DFT results

1. trigonal In5Ge3 [P-3m1, #164]: GGA-PBEsol formation energy from the elements 0.0 eV atom⁻¹
2. tetragonal ordered Mg0.25Zn0.75S [P-4m2, #115]: r²SCAN formation energy from the elements -1.1 eV atom⁻¹